Formula	Case	Functional	Remark	Zero-point shift in the energy of the molecular precursor state at the bond (free gas and empty glass as reference) [eV]	Zero-point vibrational energy correction to the reaction energy (isolated molecule and bare glass as reactants) [eV]
glassy MgSiO<sub>3</sub>	reaction Si-O + NH3 → Si-NH2 + H-O of one molecule with one Si-O bond, one typical bond, r = 1.63 Å, θ(Si–O–Si) = 125°, nearest neighbors of attacked Si: 4 O, of leaving O: 2 Si	r²SCAN+rVV10	a learned potential made the glass; other bonds change too	0.12	0.13